DFT results

We ran RPBE on r2SCAN geometries on vanadium at the Al position in Mo3Al in Pm-3n, cubic (chemical-potential range limited by precipitation of the pure elements or by vacancies forming spontaneously, without other compounds as competing phases) (remark: not checked against measurements) and found that its solution energy (Mo-rich, V from bulk V) is 0.16 eV and its solution energy (Al-rich, V from bulk V) is 1.08 eV. When Bi at the Ni position in Ni2Si in Pnma, orthorhombic (most stable of the symmetry-inequivalent sites, chemical-potential limits from the pure elements or the onset of spontaneous vacancies, other compounds neglected) is calculated with optB86b-vdW on r2SCAN geometries (remark: not checked against measurements), the solution energy (Ni-rich, Bi from bulk Bi) is 5.36 eV and the solution energy (Si-rich, Bi from bulk Bi) is 4.55 eV. We ran r2SCAN+rVV10 on rescaled r2SCAN geometries on O trapped at a vacancy of Mo in Mo2C in Pbcn, orthorhombic (O coordination: 5 Mo + 2 C, incl. E_f of the Mo vacancy, μ_O from O2(g), μ_Mo from elemental Mo) (remark: not checked against measurements; a lower form may have been missed) and found that its solution energy (without zero-point energy) is 0.91 eV and its solution energy (with zero-point energy from r2SCAN) is 0.94 eV. When Bi on Si's site in Pd2Si in P-62m (the lowest of the inequivalent sites, rich limits set by the pure elements or spontaneous vacancies, ignoring other compounds) is calculated with optB86b-vdW on r2SCAN geometries (remark: not checked against measurements), the solution energy (Pd-rich, Bi from bulk Bi) is -0.33 eV and the solution energy (Si-rich, Bi from bulk Bi) is 1.69 eV. We ran r²SCAN on an extra Ag atom in porous organosilicate glass (SiCOH) with two methyl groups to three Si (q = +1 e, Fermi level in mid-gap, arithmetic mean over the global-minimum sites of the cells) (remark: not checked against measurements; the glass is a bond-switching model) and found that its solution energy (against bulk Ag) is 2.16 eV and its solution energy (against a free Ag atom) is -0.72 eV. When interstitial Ge in Ta2C in P-3m1 is calculated with RPBE on r2SCAN geometries (remark: not checked against measurements; it pushes an atom of C off its site), the solution energy (against bulk Ge) is 4.80 eV. When Hf at the Ni position in NiSi in Pnma, orthorhombic is calculated with RPBE on r2SCAN geometries (remark: not checked against measurements), the solution energy (against bulk Hf and bulk Ni) is 2.08 eV. We ran r2SCAN+rVV10 on rescaled r2SCAN geometries on an interstitial I atom in CoSi in P213, cubic (preferred site: substitutional I_Si with a Si_Co antisite and an off-lattice Co, nearest neighbours of I: 6 Co, 7 Si, I supplied by HI, H2 as by-product) (remark: not checked against measurements; the small cell strains the interstitial, raising its energy) and found that its solution energy (without zero-point energy) is 12.21 eV and its solution energy (with zero-point energy from r2SCAN) is 12.23 eV. When one N2 molecule in amorphous HfAl2O5 (at one cell's lowest site, centred 2.12 Å from the nearest atom of the undisturbed glass, closest contact N to O 2.40 Å) is calculated with r2SCAN on r2SCAN+rVV10 geometries (remark: not checked against measurements; a learned potential made the glass; for the intact gas, which may also react with the glass), the solution energy (from the free gas, negative if bound) is 1.10 eV. When one Ar atom in amorphous Zr2Al2O7 (at one cell's lowest site, centred 2.23 Å from the nearest atom of the undisturbed glass, closest contact Ar to O 2.58 Å) is calculated with r2SCAN+rVV10 (remark: not checked against measurements; a learned potential made the glass; bonds of the glass change), the solution energy (from the free gas, negative if bound) is 1.29 eV and the zero-point correction to the solution energy is 0.04 eV. We ran optB86b-vdW on r2SCAN geometries on Ni at the N position in TaN in P-62m, hexagonal (chemical-potential range limited by precipitation of the pure elements or by vacancies forming spontaneously, without other compounds as competing phases) (remark: not checked against measurements; may not be converged with the cell's size) and found that its solution energy (Ta-rich, Ni from bulk Ni) is 3.58 eV and its solution energy (N-rich, Ni from bulk Ni) is 6.27 eV. When Sb at the vanadium position in V2AlC in P63/mmc, hexagonal is calculated with PBEsol on r2SCAN geometries (remark: not checked against measurements), the solution energy (against bulk Sb and bulk V) is 5.16 eV.